Simulation summary

At the TM level, the Pd<sub>Ni</sub> defect in hexagonal ZrNiAuAl (P-6m2) (1 in 8) shows a density of states within about 0.4 eV of the Fermi energy of 0.489 states/eV per atom.

At the HISS level, tetragonal Tl<sub>2</sub>MnSiSe<sub>4</sub>(100) surface (I-42m) (4.0 Å film) (remark: not the ground state) shows a theoretical band gap E<sub>g</sub> of 1.22 eV.

At the PBEsol level, the Cs<sub>K</sub> defect (next to 4 Bi, 1 K and 6 Na) in trigonal K<sub>3</sub>Na<sub>3</sub>Bi<sub>2</sub> (P3m1) (1 in 12) shows a substitutional energy of 0.24 eV.

According to r2SCAN+SOC, the (110) surface of Y2InN (Cmcm) (10.3 Å film) (remark: doubtful: it includes the strain energy of another functional's geometry) has a surface formation energy of 1.31 J/m².